Computed values

We ran HSE06 on O vacancy near the amorphous ZrO₂/amorphous SiO₂ interface (5.7 Å into the amorphous ZrO2 from interface 2, at a site bonded to 3 Zr) (remark: one site in one model; shallow levels aren't counted; a lower structure may be missing) and found that its stable charge state at the VBM of amorphous ZrO₂ is 2 e and its stable charge q with the Fermi energy at the amorphous ZrO₂ conduction-band edge is -2 e.